Computed values

When rhombohedral ScLaBiRuO₆ [R3] is calculated with r2SCAN+rVV10 (remark: doubtful: it includes the strain energy of another functional's geometry), the E_form is -2.53 eV/atom.
We ran SevenNet-0 (machine-learned potential) on orthorhombic HfMnW [Imma] and found that its E_form is -0.25 eV/atom.